Computed values

Calculations on Cd₂Zn₂TeSe₃ in C2, monoclinic with r2SCAN + SOC yield an intrinsic thermopower at 600 K with a scattering rate proportional to the density of states of -985 μV/K and an intrinsic thermopower at 900 K with a scattering rate proportional to the density of states of -654 μV/K.